| Formula | System | Method | Remark | C_Q(¹⁷O) [MHz] | Electric field gradient asymmetry parameter |
|---|---|---|---|---|---|
| amorphous InGaZnO4 of low density (5.53 g/cm³) | O atom (bonded to 2 In, 1 Ga and 1 Zn; 3.50 Å from the defect) at interstitial H (charge +1; as a hydroxyl; nearest metals Zn at 2.5 Å, Ga at 2.7 Å, In at 2.8 Å, Zn at 2.9 Å and Zn at 3.0 Å) | r2SCAN meta-GGA | such values missed their lab check; a learned potential made the glass | 1.16 | 0.74 |